Calculated properties

HSE06 on r2SCAN geometries run on amorphous In-Ga-Zn-O (In:Ga:Zn = 3:1:1), In atom (bonded to 5 O; 3.66 Å from the defect) at an O vacancy holding two H (charge 0; as two H on metals; the missing O was bonded to 3 In and 1 Zn; nearest metals In at 2.1 Å, In at 2.1 Å, Zn at 2.3 Å, In at 2.5 Å and Zn at 2.9 Å) (remark: such values missed their lab check, which had only other elements; a learned potential made the glass) finished: ¹¹⁵In quadrupolar coupling constant C_Q = 211 MHz
HSE06 on r2SCAN geometries run on amorphous In-Ga-Zn-O (In:Ga:Zn = 3:2:1), In atom (bonded to 5 O; 2.73 Å from the defect) at interstitial H (charge +1; as a hydroxyl; nearest metals Ga at 2.5 Å, In at 2.6 Å, In at 2.7 Å, In at 2.8 Å and In at 2.8 Å) (remark: such values missed their lab check, which had only other elements; a learned potential made the glass; the sign means little, as η is near 1) finished: ¹¹⁵In quadrupolar coupling constant C_Q = 228 MHz
LAK on r2SCAN geometries run on amorphous In-Ga-Zn-O (In:Ga:Zn = 2:1:3), In atom (bonded to 5 O; 3.08 Å from the defect) (the lower in coupling of 2 such) at an O vacancy with one H 3.6 Å away (charge -1; as H on metal; the missing O was bonded to 1 In, 2 Ga and 1 Zn; the metals nearest to the vacant site are Ga at 1.3 Å, In at 1.7 Å, Zn at 2.7 Å, Ga at 3.1 Å and Zn at 3.3 Å) (remark: such values missed their lab check, which had only other elements; a learned potential made the glass; metals trap two of the electrons, and in HSE06 such forms are almost never as stable as charge +1) finished: ¹¹⁵In quadrupolar coupling constant C_Q = -257 MHz
LAK on r2SCAN geometries run on amorphous indium-zinc oxide (5:1 In:Zn), In atom (bonded to 6 O at 2.07 to 2.63 Å), defect-free, quenched sample 5 (remark: such values missed their lab check, which had only other elements; a learned potential made the glass) finished: ¹¹⁵In quadrupolar coupling constant C_Q = -200 MHz